Simulation summary

Task: estimate the vdW-DF3-opt1 result for the point defect La_i^{0} in LaTa6Sn6 intermetallic in P6/mmm, No. 191 (relative to the pure elements, supercell of 26 atoms) (remark: doubtful: it includes the strain energy of another functional's geometry).
Answer: energy of formation 2.35 eV

Task: estimate the r²SCAN result for a neutral Nb-on-In antisite in NbIn in I4/mmm (24-atom cell, Nb-rich).
Answer: energy of formation 0.90 eV